DFT (LDA) gives ordered Si2.5Ge0.5Sb4 in Pm, monoclinic (uniaxial strain ∥ [100]: +3%) a calculated band gap of 0.0 eV.

DFT-PBEsol predicts that cubic Laves phase ThIr2 has a density of states within about 0.2 eV of the Fermi level of 0.962 states/eV per atom, a shear modulus (Hill average) of 86.37 GPa, a Young's modulus (Hill average) of 229.8 GPa, an elastic constant C11 of 308.0 GPa, an elastic constant C12 of 184.0 GPa and an elastic constant C44 of 107.9 GPa.

DFT-PBE predicts that Hf2TiS6 in P-3m1, trigonal (remark: doubtful: it includes the strain energy of another functional's geometry) has a formation energy of -1.5 eV/atom.

DFT-PBE predicts that ordered Hf0.5Ti0.5Ge in Pmma, orthorhombic has a density of states within about 0.2 eV of the Fermi level of 0.496 states/eV per atom.